Simulation summary

4H-tin(IV) sulfide, free-standing 2D crystal, 1-layer by r²SCAN -> electron affinity 5.19 eV [experiment: SnS2 (P-3m1): electron affinity 4.16 eV (single crystal, 300 K, slight surface contamination, possible band bending, XPS and IPES)]
Pt2Pd2Se4Te3S, free-standing 2D crystal by MS2 (remark: doubtful) -> electron affinity 3.80 eV
monoclinic Bi3SbS3Te3 (Cm), (010) surface, film thickness 6.3 Å by GGA-PBEsol -> electron affinity 4.21 eV
monoclinic ordered GeS0.5Se0.5 (Cm), (010) surface, film thickness 3.8 Å by GGA-PBEsol -> electron affinity 3.98 eV
orthorhombic CsYHgSe3 (Cmcm), (110) surface, film thickness 4.1 Å by HSE06@PBE -> electron affinity 2.63 eV
rhombohedral SnGeSTe (R3m), (11-20) surface, film thickness 8.3 Å by GGA-PBEsol -> electron affinity 4.06 eV
wurtzite ZnS (P63mc), (11-20) surface, 3.8 Å film by GGA-PBE -> electron affinity 3.23 eV [experiment: ZnS (cubic, F-43m): electron affinity 3.9 eV (298 K)]
hexagonal Zr2N2S (P63/mmc), (11-20) surface, film thickness 3.6 Å by DFT-LDA -> electron affinity 4.64 eV
cubic aluminum nitride (F-43m), (110) surface, film thickness 7.8 Å by RPBE -> electron affinity 3.02 eV [experiment: AlN (P63mc): electron affinity 1.9 eV]
orthorhombic ordered Sr0.5Ca0.5H2 (Pmn21), (100) surface, film thickness 5.6 Å by PBE0@PBE -> electron affinity 0.55 eV
monoclinic Bi4AsTe4Cl (C2/m), free-standing 2D crystal, 2-layer by PBE+D3(BJ) -> electron affinity 4.71 eV
zinc-blende AlAs (F-43m), (110) surface, 6.1 Å film by GGA-PBE -> electron affinity 5.02 eV [experiment: AlAs (F-43m): electron affinity 3.5 eV (approximate value)]